D019 InTi₃ by PBEsol+DMFT -> largest long-lived d-shell local moment in the paramagnetic state 0.234 Bohr magnetons, largest instantaneous d-electron local moment 1.692 Bohr magnetons
SrGeSe3 in C2/m, (001) surface, 4.7 Å film by r²SCAN -> mean nearest-neighbour (NN) spacing 2.479 Å, film thickness t from the outermost nuclear positions 2.974 Å, smallest interatomic separation 2.300 Å
FeNaO₆I in P312, #149 by vdW-DF2 -> max. atomic spin moment m_s 1.624 Bohr magnetons
InAg₅Au₆ in Immm, #71 by r²SCAN -> length of lattice vector a 4.189 Å, lattice parameter b 8.213 Å, c 12.34 Å, D_calc 14.37 g/cc, mean nearest-neighbour (NN) spacing 2.880 Å, smallest interatomic separation 2.864 Å
ordered HfS₁.₅Te₀.₅ in C2/m, #12 by r2SCAN-L -> calculated bandgap energy 0.2 eV
4Hc-TaSe₂, Bi_Ta (site 1 of 2), on 1 of 12 sublattice sites by r2SCAN+rVV10 -> density of states N(E) averaged over approximately E_F ± 0.4 eV 0.601 states/eV per atom
Ga₂BaGe₂ in Cmcm, #63, V_Ga⁰, supercell of 30 atoms by HSE12s -> density of states N(E) averaged over approximately E_F ± 0.4 eV 0.216 states/eV per atom
CaLaAsSe in R3m, neutral Se vacancy, 28-atom cell, from the pure elements by r²SCAN -> formation energy 5.0 eV
Al₂Ga₄Ca₃ in C2/m, #12, (010) slab, 4.4 Å thick film by HSE -> density of states N(E) averaged over approximately E_F ± 0.2 eV 0.550 states/eV per atom
CaTi2Ir2 in I4/mmm, (100) surface, 4.2 Å film by HSEsol+SOC (remark: doubtful: it includes the strain energy of another functional's geometry) -> E_surf 1.7 J m⁻²
Zn₃Pd in I4/mmm, #139, (100) slab, 5.5 Å thick film by LDA -> density of states N(E) averaged over approximately E_F ± 0.2 eV 0.368 states/eV per atom
In₃Zn₂ in P4/mbm, #127, (100) slab, 3.6 Å thick film by GGA-PBEsol -> E_surf 0.7 J m⁻²